At the PBEsol level, intermetallic Nb₂RhGa (110) (space group Pmmm) (film thickness 4.6 Å) shows a vacuum work function of 4.70 eV.

According to PBEsol, the (11-20) surface of Na2MnN2 (space group P-3m1) (5.9 Å film) (remark: doubtful) has a vacuum work function of 2.04 eV.

According to PBE+D3(BJ), an isolated sheet of WAsBr (space group Pm) (N = 2 layers) (remark: doubtful) has a vacuum work function of 5.08 eV.

According to r2SCAN, the (11-20) surface plane of Hf₄N₃ (hafnium nitride) (space group R3m) (film thickness 4.8 Å) has a vacuum work function of 3.50 eV.

At the PBEsol level, beta-antimony tetroxide (001) (film thickness 9.1 Å) shows a vacuum work function of 5.37 eV.

At the PBE level, the (110) surface of CoNiCu (space group I4mm) (8.7 Å film) shows a vacuum work function of 4.51 eV.

At the LDA level, Ga₂AlNAs₂ (100) (space group I-4m2) (film thickness 7.5 Å) shows a vacuum work function of 4.91 eV.

At the HSE06 level, the (100) surface of OsSb2 (space group Pnnm) (6.0 Å film) (remark: doubtful) shows a vacuum work function of 4.81 eV.

At the optB88-vdW level, an isolated sheet of WReSe₄ (tungsten rhenium selenide) (space group Cm) (N = 3 layers) shows a vacuum work function of 4.38 eV.

At the PBE level, TiMoGe₂Si₂ (100) (space group C2) (film thickness 4.2 Å) shows a vacuum work function of 4.54 eV.

At the r2SCAN level, Ti₄C₃N (11-20) (space group R-3m) (film thickness 4.5 Å) shows a vacuum work function of 3.90 eV.

According to PBE+D3, intermetallic AgAl (10-11) (space group R-3m) (film thickness 7.7 Å) has a vacuum work function of 4.13 eV.